Relaxed structures from a DFT study of these cases:
- N on O's site with added F near the interface of amorphous Al2O3 on amorphous InGaZnO4
- N on O's site near the interface of amorphous Al2O3 on amorphous InGaZnO4

They can include metastable forms and reference structures, such as a clean host or a free molecule. Learned potentials proposed many of the starting structures, and made any amorphous part.

A periodic cell (Al52FGa20In20NO157Zn20, charge +2), relaxed in r2SCAN:
271
Lattice="11 0 0 0 11 0 0 0 25.6374" pbc="T T T"
Ga 8.302 3.652 0.313
O 7.571 9.45 0.296
O 0.293 9.9 0.309
In 2.544 3.884 0.473
Zn 6.917 0.218 0.726
Zn 3.543 0.512 0.693
O 5.713 7.156 0.694
Ga 5.792 5.274 0.99
O 8.961 5.261 1.04
In 10.925 6.125 1.09
In 3.565 7.477 1.12
O 1.394 7.68 1.146
In 9.418 9.073 1.118
O 5.931 3.153 1.208
O 3.913 5.257 1.418
O 3.368 9.783 1.604
O 3.138 2.198 1.656
O 9.052 2.588 1.653
Zn 10.958 2.873 1.705
O 0.384 0.953 1.817
Zn 1.49 9.586 1.902
O 0.89 4.497 2.159
O 5.897 0.261 2.476
O 9.675 7.469 2.555
O 8.814 10.499 2.633
Ga 5.865 2.107 2.669
O 6.399 5.42 2.839
Zn 8.505 5.698 2.902
O 4.271 7.628 3.1
Ga 10.4 0.232 3.197
Zn 4.473 4.717 3.276
Ga 2.881 2.007 3.446
Zn 8.846 2.751 3.547
In 4.324 9.831 3.479
O 0.471 9.689 3.585
O 1.178 6.789 3.801
O 4.637 2.801 3.924
Ga 1.248 4.927 3.937
O 7.135 2.093 4.036
Ga 10.775 7.938 3.997
O 2.987 0.35 4.136
In 6.115 7.162 4.096
O 9.415 4.472 4.155
O 1.615 2.99 4.288
In 7.378 10.847 4.326
O 3.112 5.153 4.535
O 10.059 1.369 4.613
Zn 2.987 7.128 4.59
O 6.02 9.223 4.585
O 7.894 6.751 5.104
Zn 1.732 10.199 5.099
O 3.161 8.922 5.244
Zn 0.013 2.851 5.529
Ga 5.764 2.393 5.571
O 8.777 10.072 5.676
O 0.684 4.802 5.815
O 4.928 6.785 5.827
O 10.55 7.961 5.786
O 6.249 0.674 5.976
In 8.516 4.845 5.976
In 2.623 3.927 6.219
O 6.627 3.908 6.333
O 4.1 2.446 6.58
In 8.617 8.191 6.64
In 4.764 8.692 6.636
In 9.86 0.446 6.789
Zn 0.197 6.397 6.753
O 0.862 10.57 6.775
O 1.319 2.379 7.02
O 9.507 2.896 6.974
Zn 5.431 5.363 6.962
Zn 2.672 0.874 7.283
O 9.293 6.097 7.479
O 1.656 7.334 7.63
O 6.753 8.821 7.636
O 4.067 10.454 7.579
O 3.738 4.774 7.876
Ga 0.877 8.999 7.862
In 6.266 10.987 7.962
O 8.322 0.577 8.226
Ga 4.3 2.944 8.436
O 10.087 8.889 8.431
In 7.967 2.694 8.501
O 5.976 2.08 8.584
N 6.418 5.859 8.647
In 0.211 2.991 8.696
Zn 2.964 6.551 8.807
O 4.41 8.034 8.931
O 3.012 1.699 9.126
O 10.773 1.002 9.232
O 7.035 4.96 9.193
O 1.897 9.695 9.272
Zn 9.414 5.639 9.404
Ga 3.735 9.75 9.413
O 9.448 3.741 9.626
In 6.457 8.011 9.687
O 1.575 3.977 9.909
Zn 1.423 0.358 9.985
O 5.285 10.63 9.951
Ga 9.95 8.118 10.123
O 8.333 7.138 10.25
F 7.686 9.705 10.165
In 9.161 0.164 10.289
O 4.55 3.417 10.286
O 10.937 6.576 10.289
Zn 5.83 1.624 10.564
O 7.829 1.762 10.63
Ga 2.74 2.773 10.788
O 3.061 6.34 10.76
Ga 4.345 4.971 11.214
O 10.109 9.537 11.295
O 1.895 1.338 11.527
In 1.147 5.367 11.518
O 5.596 6.222 11.51
O 3.344 9.373 11.608
In 9.095 2.979 11.754
Ga 4.208 7.605 11.844
Zn 7.65 6.398 11.982
O 5.849 8.611 12.02
Zn 5.083 10.413 12.078
O 10.871 3.805 12.249
O 5.066 1.301 12.291
O 3.046 4.096 12.268
O 8.027 4.622 12.407
O 9.995 1.114 12.625
Ga 0.828 1.245 12.99
Ga 9.861 8.98 13.049
O 8.304 7.88 13.17
Ga 2.313 9.158 13.215
O 0.588 8.249 13.315
O 3.31 7.439 13.421
O 0.904 5.555 13.644
Ga 5.91 2.008 13.71
O 7.75 2.262 13.806
Ga 6.67 8.571 13.755
O 1.48 10.753 13.845
O 5.754 3.853 13.878
Al 0.061 4.048 14.039
Zn 3.85 4.232 13.99
Al 7.67 4.123 14.053
O 6.345 10.332 14.082
O 1.014 2.551 14.235
O 9.539 9.976 14.543
Al 0.705 6.997 14.565
In 9.226 1.063 14.758
O 9.421 3.951 14.8
O 7.399 5.627 15.015
O 3.121 9.295 15.025
O 5.728 7.675 15.213
O 4.073 5.749 15.344
Al 3.649 7.574 15.267
O 5.328 1.503 15.432
O 10.208 7.236 15.454
Al 1.936 10.461 15.603
O 3.103 3.467 15.719
O 1.964 6.873 15.744
Al 6.192 10.971 15.705
Al 5.781 5.793 15.822
Al 1.323 2.517 16.028
O 0.677 4.289 16.032
Al 8.664 6.496 15.966
Al 9.851 8.975 15.985
Al 2.375 5.14 16.108
O 7.842 0.327 16.255
O 2.228 1.036 16.265
O 10.488 1.926 16.326
O 8.223 8.245 16.335
O 0.47 9.671 16.353
Al 4.604 2.794 16.458
Al 9.769 3.606 16.633
O 5.727 4.159 16.73
O 5.537 9.779 16.808
Al 6.546 8.261 16.934
O 8.049 2.856 17.208
O 8.919 5.193 17.161
O 3.95 7.696 17.281
O 6.621 6.429 17.373
Al 7.263 4.391 17.594
O 2.728 10.2 17.67
Al 7.897 1.203 17.79
Al 4.186 9.335 17.848
O 2.504 5.234 17.858
O 4.248 2.001 17.957
O 1.506 2.605 18.02
Al 2.605 1.07 18.136
Al 0.977 9.601 18.075
Al 2.744 6.907 18.343
O 10.298 3.53 18.47
O 6.468 0.589 18.646
O 1.379 7.971 18.575
O 10.202 9.121 18.591
Al 10.886 1.829 18.716
Al 1.147 4.326 18.662
O 6.775 8.543 18.713
O 0.875 0.235 18.829
O 9.331 0.858 18.762
O 0.113 5.764 18.9
Al 9.447 5.069 19.222
Al 7.208 6.824 19.151
O 7.466 4.759 19.315
Al 10.697 7.463 19.298
O 8.944 6.853 19.352
Al 5.098 1.546 19.488
O 4.553 9.362 19.635
Al 9.48 10.332 19.665
Al 6.382 9.999 19.792
O 3.32 0.905 19.894
O 3.468 6.746 19.951
O 1.895 4.241 20.35
O 5.962 6.411 20.359
O 0.462 1.935 20.467
O 5.983 2.821 20.47
O 7.989 10.224 20.519
Al 0.992 0.205 20.73
Al 4.847 7.78 20.748
Al 6.167 4.641 20.785
O 5.556 0.371 20.887
O 9.778 4.708 20.946
O 2.081 9.761 20.871
O 0.113 7.487 21.028
Al 3.764 10.495 20.956
Al 2.962 5.482 21.07
O 10.449 10.395 21.097
Al 1.325 3.005 21.502
O 6.204 8.799 21.464
O 4.391 4.59 21.661
Al 6.595 1.664 21.824
Al 0.057 5.787 21.828
Al 1.676 8.172 21.792
O 3.624 8.217 22.035
Al 7.604 9.623 22.137
O 8.271 2.323 22.248
O 1.828 6.272 22.169
O 7.208 4.847 22.296
Al 8.889 4.166 22.391
O 1.014 0.485 22.544
O 2.71 2.467 22.538
O 0.427 3.957 22.649
O 3.876 10.927 22.784
Al 4.164 3.383 22.942
Al 10.626 10.245 22.884
O 7 0.1 23.027
O 9.068 9.073 22.995
O 9.796 5.929 23.115
O 5.616 2.385 23.154
Al 2.478 0.854 23.333
O 0.789 8.87 23.305
Al 6.605 5.744 23.7
O 5.042 6.414 23.675
Al 4.158 7.884 23.661
Al 9.286 7.46 23.771
Al 5.362 10.807 23.759
Al 8.701 1.671 23.86
O 10.017 0.509 24.216
O 9.32 3.497 24.214
O 7.593 7.147 24.222
Al 0.096 3.904 24.342
O 5.375 9.103 24.275
O 4.083 3.469 24.723
O 2.847 8.017 24.805
O 2.139 0.537 24.996
Al 5.725 2.599 25.043
Al 1.06 8.4 25.038
O 6.702 4.561 25.077
O 7.516 1.908 25.187
O 1.028 5.127 25.19
O 10.269 7.673 25.245
Al 6.568 8.2 25.226
O 5.209 0.773 25.269
O 0.585 2.573 25.41
Al 0.437 0.728 25.562

A periodic cell (Al52FGa20In20NO157Zn20, charge +1, net moment 1 μB), relaxed in r2SCAN:
271
Lattice="11 0 0 0 11 0 0 0 25.6374" pbc="T T T"
Ga 8.301 3.677 0.31
O 7.558 9.452 0.284
O 0.29 9.903 0.291
In 2.535 3.889 0.469
Zn 6.914 0.224 0.723
Zn 3.529 0.516 0.69
O 5.7 7.156 0.688
Ga 5.776 5.27 0.992
O 8.942 5.284 1.06
In 10.914 6.13 1.089
In 3.557 7.479 1.121
O 1.388 7.684 1.132
In 9.412 9.088 1.097
O 5.889 3.152 1.188
O 3.896 5.264 1.415
O 9.056 2.601 1.629
O 3.356 9.786 1.604
O 3.104 2.193 1.655
Zn 10.96 2.879 1.696
O 0.377 0.958 1.796
Zn 1.476 9.589 1.893
O 0.893 4.504 2.147
O 5.872 0.261 2.467
O 9.679 7.497 2.527
O 8.801 10.529 2.592
Ga 5.83 2.114 2.651
O 6.373 5.412 2.831
Zn 8.505 5.748 2.939
O 4.267 7.637 3.104
Ga 10.389 0.249 3.18
Zn 4.468 4.73 3.292
Ga 2.835 2.015 3.451
Zn 8.832 2.786 3.525
In 4.297 9.842 3.487
O 0.457 9.704 3.569
O 1.168 6.807 3.762
O 4.597 2.801 3.903
Ga 1.24 4.946 3.931
O 7.122 2.123 3.979
Ga 10.761 7.95 3.981
O 2.945 0.354 4.143
In 6.1 7.153 4.103
O 9.428 4.489 4.155
O 1.589 3.018 4.301
In 7.359 10.883 4.285
O 3.106 5.182 4.539
O 10.069 1.403 4.576
Zn 2.964 7.141 4.588
O 6.003 9.242 4.596
O 7.94 6.784 4.991
Zn 1.7 10.171 5.113
O 3.156 8.919 5.246
Ga 5.712 2.464 5.549
Zn 10.907 2.979 5.553
O 8.759 10.106 5.631
O 0.683 4.869 5.804
O 10.556 8.004 5.766
O 6.25 0.751 5.919
O 4.997 6.785 5.879
In 8.428 4.846 5.957
In 2.593 3.941 6.223
O 6.49 4.034 6.193
O 4.06 2.454 6.581
In 8.636 8.22 6.628
In 4.836 8.718 6.593
In 9.822 0.537 6.703
O 9.273 2.915 6.8
Zn 0.152 6.431 6.768
O 0.834 10.603 6.782
O 1.205 2.429 7
Zn 5.428 5.417 7.124
Zn 2.63 0.899 7.197
O 9.236 6.145 7.423
O 4.112 10.503 7.484
O 6.838 8.938 7.646
O 1.592 7.389 7.652
In 6.319 0.09 7.879
O 3.652 4.752 7.903
Ga 0.84 9.066 7.925
O 8.4 0.589 8.253
Ga 4.226 2.901 8.492
O 10.063 8.851 8.463
O 5.958 2.089 8.615
In 8.041 2.71 8.553
Zn 2.942 6.603 8.727
O 4.493 8.041 8.771
In 0.464 2.927 8.878
O 2.918 1.673 9.011
N 6.114 5.386 8.98
Ga 3.775 9.739 9.226
O 7.22 4.689 9.272
Zn 9.207 5.593 9.33
O 1.953 9.71 9.292
O 10.933 0.972 9.355
O 9.645 3.704 9.592
In 6.473 8.458 9.749
O 5.358 10.466 9.89
O 1.701 4.07 10.018
Zn 1.677 0.432 10.053
Ga 9.879 8.056 10.144
O 8.144 7.219 10.192
In 9.345 0.227 10.441
O 4.509 3.405 10.382
O 10.758 6.465 10.365
Ga 4.875 5.223 10.489
F 7.754 9.931 10.549
Zn 5.918 1.655 10.581
O 7.885 1.821 10.6
O 3.354 6.372 10.6
Ga 2.814 3.054 11.166
O 10.199 9.437 11.312
O 2.087 1.438 11.607
In 1.054 5.346 11.615
In 9.144 3.022 11.714
O 3.358 9.341 11.709
Ga 4.197 7.527 11.884
O 5.522 5.963 12.046
Zn 7.608 6.406 11.981
O 5.846 8.506 11.951
Zn 5.022 10.38 12.157
O 5.127 1.286 12.26
O 10.989 3.588 12.303
O 10.025 1.024 12.479
O 2.8 4.299 12.511
O 8.188 4.683 12.461
Ga 0.842 1.253 12.924
Ga 9.88 8.994 13.075
O 8.319 7.893 13.165
Ga 2.286 9.104 13.238
Zn 4.317 4.915 13.448
O 3.275 7.34 13.437
O 0.577 8.244 13.432
O 0.477 5.603 13.642
Ga 5.921 2.043 13.692
O 7.784 2.215 13.716
Ga 6.678 8.521 13.739
O 1.489 10.744 13.792
O 5.874 3.865 13.977
O 6.246 10.264 14.03
Al 0.045 3.963 14.108
Al 7.736 4.105 14.066
O 0.808 2.36 14.355
O 9.547 10.016 14.563
Al 0.618 6.968 14.66
In 9.286 1.125 14.774
O 9.402 3.752 14.867
O 7.479 5.619 15.039
O 3.083 9.24 15.036
O 5.737 7.644 15.193
O 4.134 5.712 15.327
Al 3.64 7.525 15.276
O 5.33 1.487 15.386
Al 1.905 10.457 15.538
O 10.194 7.265 15.634
O 1.982 6.761 15.701
Al 6.175 10.951 15.651
O 3.06 3.389 15.779
Al 5.836 5.734 15.811
O 0.672 4.245 15.998
Al 9.83 9.021 16.038
Al 1.389 2.49 16.073
Al 2.453 5.043 16.06
Al 8.624 6.531 16.091
O 7.821 0.332 16.209
O 2.243 0.974 16.282
O 8.182 8.309 16.334
O 0.479 9.684 16.347
Al 4.59 2.784 16.409
O 10.51 1.865 16.527
Al 9.785 3.559 16.689
O 5.738 4.137 16.761
O 5.519 9.775 16.782
Al 6.514 8.26 16.915
O 8.927 5.148 17.197
O 8.056 2.812 17.259
O 6.681 6.429 17.344
O 3.956 7.673 17.27
Al 7.269 4.333 17.623
O 2.747 10.177 17.736
Al 7.888 1.148 17.779
O 2.507 5.206 17.832
O 4.288 1.958 17.925
Al 4.195 9.313 17.852
O 1.541 2.582 18.035
Al 2.635 1.045 18.133
Al 1.004 9.594 18.057
Al 2.735 6.874 18.318
O 10.325 3.524 18.5
O 1.378 7.952 18.541
O 10.197 9.106 18.549
Al 10.875 1.783 18.619
O 6.471 0.537 18.651
Al 1.162 4.298 18.658
O 6.737 8.52 18.705
O 0.865 0.208 18.825
O 9.306 0.814 18.769
O 0.131 5.752 18.908
Al 7.205 6.809 19.143
Al 9.461 5.061 19.207
O 7.456 4.759 19.327
O 8.946 6.849 19.312
Al 10.707 7.453 19.266
Al 5.109 1.529 19.469
O 4.553 9.347 19.647
Al 9.48 10.298 19.657
Al 6.378 9.98 19.794
O 3.337 0.909 19.892
O 3.456 6.733 19.936
O 1.895 4.226 20.349
O 0.447 1.918 20.435
O 5.952 6.403 20.351
O 5.984 2.811 20.462
O 7.991 10.166 20.515
Al 0.971 0.201 20.711
Al 4.836 7.77 20.743
Al 6.16 4.633 20.781
O 5.564 0.361 20.889
O 9.759 4.723 20.939
O 2.078 9.764 20.868
Al 3.759 10.496 20.945
O 0.106 7.492 21.005
Al 2.951 5.473 21.06
O 10.445 10.367 21.09
Al 1.3 2.984 21.48
O 6.192 8.779 21.482
O 4.385 4.585 21.655
Al 6.59 1.659 21.82
Al 0.044 5.791 21.805
Al 1.668 8.17 21.779
O 3.608 8.196 22.029
Al 7.593 9.608 22.141
O 8.264 2.322 22.25
O 1.811 6.263 22.154
O 7.201 4.843 22.296
Al 8.886 4.164 22.385
O 0.997 0.482 22.533
O 2.692 2.461 22.527
O 0.399 3.939 22.631
O 3.867 10.922 22.775
Al 4.148 3.373 22.931
Al 10.618 10.239 22.876
O 6.995 0.093 23.026
O 9.061 9.07 23.001
O 5.604 2.378 23.145
O 9.794 5.932 23.107
Al 2.465 0.848 23.317
O 0.783 8.864 23.294
Al 6.598 5.741 23.698
O 5.035 6.409 23.672
Al 4.151 7.879 23.654
Al 9.28 7.457 23.769
Al 5.353 10.804 23.752
Al 8.691 1.674 23.864
O 10.007 0.511 24.212
O 9.31 3.504 24.215
O 7.586 7.145 24.218
Al 0.091 3.906 24.328
O 5.364 9.1 24.27
O 4.069 3.469 24.71
O 2.843 8.017 24.799
O 2.134 0.534 24.983
Al 5.711 2.595 25.035
Al 1.056 8.397 25.028
O 6.699 4.565 25.078
O 7.503 1.911 25.184
O 1.014 5.132 25.178
O 10.264 7.674 25.236
Al 6.557 8.198 25.222
O 5.197 0.769 25.261
O 0.585 2.576 25.393
Al 0.433 0.733 25.549

A periodic cell (Al52FGa20In20NO157Zn20, net moment 2 μB), relaxed in r2SCAN:
271
Lattice="11 0 0 0 11 0 0 0 25.6374" pbc="T T T"
O 7.471 9.403 0.245
O 0.277 9.799 0.248
Ga 8.283 3.603 0.347
In 2.496 3.776 0.483
Zn 3.52 0.406 0.712
O 5.53 7.096 0.664
Zn 6.994 0.253 0.753
O 9.006 5.181 1.033
In 10.895 6.05 1.044
In 9.348 8.981 0.973
Ga 5.726 5.173 1.067
O 5.817 3.121 1.19
In 3.473 7.328 1.202
O 1.335 7.584 1.207
O 3.83 5.142 1.488
O 2.924 2.027 1.643
O 0.329 0.844 1.726
O 9.001 2.558 1.746
Zn 10.929 2.786 1.726
O 3.235 9.718 1.748
Zn 1.322 9.452 1.936
O 0.876 4.464 2.091
O 8.717 10.559 2.296
O 5.943 0.42 2.467
O 9.594 7.511 2.475
O 6.582 5.521 2.663
Ga 5.677 2.231 2.754
Zn 8.506 5.768 2.881
Ga 10.271 0.2 3.042
O 3.857 7.249 3.315
Ga 2.638 1.964 3.457
Zn 3.916 4.788 3.454
O 0.274 9.643 3.6
In 4.03 9.58 3.643
Zn 8.746 2.716 3.656
O 4.273 2.814 3.811
Ga 0.651 4.633 3.937
In 7.239 10.471 3.868
O 1.026 2.645 4.031
O 5.912 8.921 4.022
O 6.891 2.666 4.093
O 9.767 4.349 4.143
In 5.952 6.793 4.239
Ga 10.205 8.031 4.219
O 0.443 6.594 4.319
O 2.908 0.398 4.47
O 9.783 1.161 4.532
O 2.361 4.901 4.639
Zn 2.337 6.975 4.588
O 8.118 6.474 4.841
O 8.738 9.264 4.88
O 5.073 5.036 5.074
Zn 1.449 10.165 5.132
O 2.836 8.822 5.25
Ga 5.808 3.358 5.444
O 7.214 0.328 5.767
Zn 0.286 2.131 5.776
In 8.976 4.785 6.036
O 10.371 8.245 6.17
In 9.286 10.905 6.212
O 5.899 7.341 6.377
Zn 3.265 1.129 6.466
F 3.25 6.526 6.501
In 8.087 7.86 6.505
O 4.474 2.653 6.564
In 2.804 4.373 6.643
O 0.407 10.855 6.599
N 7.044 4.146 6.749
O 9.877 2.996 6.921
In 4.145 8.415 6.869
O 1.804 2.453 6.971
Zn 0.179 6.792 7.112
O 4.369 10.573 7.165
O 0.86 5.064 7.263
Zn 5.785 5.6 7.318
O 9.193 6.288 7.528
In 6.494 10.981 7.694
O 1.543 8.01 7.764
O 7.318 9.045 8.024
Ga 0.753 9.655 7.996
O 8.633 0.501 8.097
O 4.249 4.694 8.225
In 8.33 2.564 8.373
Ga 4.629 2.847 8.524
O 6.313 2.017 8.55
In 0.343 3.502 8.6
O 4.25 8.502 8.966
O 10.236 9.361 8.979
O 3.566 1.395 9.088
Ga 3.927 10.466 9.091
Zn 8.338 5.716 9.241
O 6.301 6.173 9.245
O 2.05 10.205 9.22
O 9.274 4.04 9.52
Zn 2.361 7.695 9.507
O 10.921 1.612 9.564
Zn 1.72 1.05 9.811
In 6.415 8.334 9.76
O 5.716 10.563 9.784
O 1.863 3.977 9.968
In 9.579 0.097 10.079
Ga 4.857 5.345 10.196
O 4.787 3.464 10.421
O 8.44 7.284 10.409
Ga 10.122 8.098 10.362
O 8.148 1.58 10.531
O 0.636 7.087 10.482
Zn 6.193 1.423 10.553
O 3.382 6.501 10.629
Ga 3.067 3.079 11.151
O 9.845 9.547 11.523
O 2.26 1.501 11.626
In 9.276 2.964 11.582
In 1.376 5.426 11.592
O 3.425 9.356 11.815
O 5.556 6.012 11.934
Ga 4.304 7.557 11.941
O 5.962 8.588 11.931
O 0.007 3.847 12.113
Zn 7.626 6.358 12.06
O 5.286 1.283 12.231
O 8.202 4.581 12.393
Zn 5 10.405 12.353
O 2.966 4.324 12.479
O 10.195 1.227 12.732
Ga 1.039 1.339 12.984
O 8.35 7.8 13.32
Ga 9.856 8.991 13.261
Ga 2.32 9.116 13.291
Zn 4.463 5.003 13.38
O 3.34 7.331 13.474
O 0.6 8.278 13.492
Ga 5.973 2.086 13.699
O 0.733 5.611 13.715
O 7.824 2.225 13.811
Ga 6.728 8.505 13.788
O 1.576 10.795 13.843
Al 0.063 4.023 13.884
O 5.934 3.901 13.985
Al 7.823 4.085 14.046
O 6.255 10.242 14.055
O 1.058 2.63 14.294
Al 0.698 6.991 14.725
O 9.561 9.975 14.747
In 9.346 1.089 14.766
O 9.538 3.889 14.819
O 7.522 5.598 15.035
O 3.155 9.249 15.06
O 5.767 7.633 15.206
O 4.182 5.711 15.341
Al 3.711 7.527 15.308
O 5.331 1.478 15.363
Al 1.984 10.468 15.577
O 10.266 7.255 15.698
Al 6.199 10.958 15.668
O 3.104 3.413 15.842
Al 5.879 5.68 15.814
O 2.052 6.8 15.788
Al 1.433 2.535 16.072
Al 2.532 5.069 16.11
Al 8.687 6.506 16.062
O 7.831 0.331 16.215
O 2.287 1.006 16.283
Al 9.885 8.995 16.253
O 10.575 1.885 16.395
Al 4.623 2.768 16.415
O 0.743 4.269 16.369
O 8.209 8.244 16.379
O 0.584 9.657 16.358
Al 9.887 3.586 16.659
O 5.787 4.093 16.757
O 5.567 9.767 16.795
Al 6.534 8.219 16.931
O 8.114 2.799 17.222
O 8.95 5.136 17.198
O 4.013 7.69 17.305
O 6.661 6.389 17.361
Al 7.314 4.303 17.614
O 2.809 10.198 17.736
Al 7.921 1.149 17.768
O 4.339 1.938 17.93
O 2.633 5.22 17.886
Al 4.255 9.324 17.877
Al 2.686 1.058 18.138
O 1.563 2.52 18.093
Al 1.089 9.588 18.054
Al 2.785 6.891 18.339
O 10.166 9.072 18.403
O 10.32 3.473 18.51
Al 1.157 4.307 18.483
O 1.405 7.955 18.573
O 6.516 0.528 18.665
O 9.35 0.784 18.737
Al 10.918 1.772 18.691
O 6.75 8.492 18.72
O 0.126 5.741 18.827
O 0.871 0.155 18.854
Al 7.208 6.768 19.144
Al 9.477 5.03 19.189
Al 10.715 7.416 19.231
O 7.466 4.731 19.323
O 8.954 6.828 19.323
Al 5.15 1.51 19.477
Al 9.499 10.256 19.61
O 4.579 9.336 19.67
Al 6.406 9.955 19.803
O 3.375 0.898 19.895
O 3.463 6.747 19.973
O 1.843 4.227 20.299
O 5.961 6.375 20.367
O 0.439 1.852 20.48
O 6.003 2.787 20.475
O 8.024 10.136 20.512
Al 0.981 0.139 20.727
Al 6.164 4.606 20.788
Al 4.849 7.743 20.786
O 5.596 0.338 20.895
O 9.767 4.687 20.916
O 2.116 9.732 20.866
Al 2.936 5.431 21.024
O 0.127 7.447 20.968
Al 3.787 10.489 20.95
O 10.469 10.26 21.051
Al 1.295 2.987 21.442
O 6.208 8.758 21.492
O 4.363 4.532 21.632
Al 6.588 1.637 21.84
Al 0.048 5.749 21.784
Al 1.692 8.12 21.76
O 1.812 6.216 22.149
O 3.607 8.162 22.068
Al 7.602 9.59 22.143
O 8.266 2.281 22.25
O 7.201 4.802 22.306
Al 8.899 4.142 22.381
O 0.987 0.393 22.546
O 2.664 2.423 22.512
O 0.376 3.897 22.618
O 3.881 10.912 22.768
Al 4.125 3.337 22.927
Al 10.618 10.156 22.856
O 6.991 0.055 23.048
O 9.056 9.008 22.994
O 9.759 5.883 23.064
O 5.595 2.359 23.157
Al 2.457 0.804 23.311
O 0.789 8.79 23.273
O 5.022 6.345 23.641
Al 6.58 5.67 23.727
Al 9.231 7.385 23.749
Al 4.105 7.796 23.694
Al 5.345 10.75 23.778
Al 8.693 1.639 23.864
O 9.988 0.439 24.195
O 9.307 3.451 24.218
Al 0.089 3.83 24.321
O 7.551 7.088 24.265
O 5.297 9.044 24.274
O 4.029 3.415 24.708
O 2.801 7.912 24.854
O 2.138 0.441 24.971
Al 1.038 8.318 25.008
Al 5.679 2.559 25.054
O 6.68 4.507 25.103
O 1.026 5.058 25.143
O 7.507 1.879 25.198
O 10.266 7.58 25.183
Al 6.462 8.131 25.244
O 5.179 0.723 25.278
O 0.56 2.492 25.38
Al 0.429 0.644 25.511
